According to r2SCAN meta-GGA, the (100) surface of CaBiO2F [P21/m] (ending in F over CaBi) has a tensile surface stress τ averaged over in-plane directions of 0.5 N/m. According to r2SCAN meta-GGA, the (100) surface of YIrO4 [P21/c] (ending in O over Y, O and IrO) has a tensile surface stress τ averaged over in-plane directions of -0.3 N/m. According to r2SCAN meta-GGA, a (10-10)-oriented surface of Rb2ZrF6 (rubidium hexafluorozirconate) [#164] (terminated by RbF over 2 F) has a tensile surface stress τ averaged over in-plane directions of 0.1 N/m. At the r2SCAN meta-GGA level, a (101)-oriented surface of ZrGa [#141] (terminated by Ga over Zr and Ga) shows a tensile surface stress τ averaged over in-plane directions of 1.6 N/m. At the r2SCAN meta-GGA level, a (101)-oriented surface of Cu3Si (tricopper silicide) [#139] (terminated by a half-occupied layer of Si over Cu) shows a tensile surface stress τ averaged over in-plane directions of 0.5 N/m. At the r2SCAN meta-GGA level, a (110)-oriented surface of TaFeRu2 [#225] (terminated by TaFeRu2 over TaFeRu2) shows a tensile surface stress τ averaged over in-plane directions of 3.5 N/m. At the r2SCAN meta-GGA level, a (010)-oriented surface of Ti2VAl3 [#65] (terminated by TiAl over VAl) shows a tensile surface stress τ averaged over in-plane directions of 2.0 N/m. At the r2SCAN meta-GGA level, the (101) surface of SrCo2Ge2 [I4/mmm] (ending in half a plane of Sr over Co) shows a tensile surface stress τ averaged over in-plane directions of 0.5 N/m. At the r2SCAN meta-GGA level, the (101) surface of PuCo2Si2 [I4/mmm] (ending in half a plane of Pu over Co) shows a tensile surface stress τ averaged over in-plane directions of 0.4 N/m. At the r2SCAN meta-GGA level, a (101)-oriented surface of MnP-type PdSn (terminated by Pd over PdSn) shows a tensile surface stress τ averaged over in-plane directions of 0.7 N/m. According to r2SCAN meta-GGA, a (201)-oriented surface of Sr2CaAg2 [#127] (terminated by Ag over Sr) has a tensile surface stress τ averaged over in-plane directions of 0.1 N/m. According to r2SCAN meta-GGA, a (110)-oriented surface of Mg3HgS4 [#31] (terminated by HgS over MgS) has a tensile surface stress τ averaged over in-plane directions of -0.1 N/m. According to r2SCAN meta-GGA, a (001)-oriented surface of FeB-type YPt (terminated by YPt over YPt) has a tensile surface stress τ averaged over in-plane directions of 1.6 N/m. According to r2SCAN meta-GGA, a (10-11)-oriented surface of SrAuAl4Ge2 [#166] (terminated by a half-occupied layer of Sr over Al) has a tensile surface stress τ averaged over in-plane directions of 0.6 N/m. According to r2SCAN meta-GGA, a (100)-oriented surface of Pd5SbAs [#123] (terminated by a half-occupied layer of Pd2Sb over Pd3As) has a tensile surface stress τ averaged over in-plane directions of 0.3 N/m. According to r2SCAN meta-GGA, a (010)-oriented surface of MgSe2O5 (magnesium diselenite) [#60] (terminated by 2 O over 2 Se and MgO3) has a tensile surface stress τ averaged over in-plane directions of 1.6 N/m.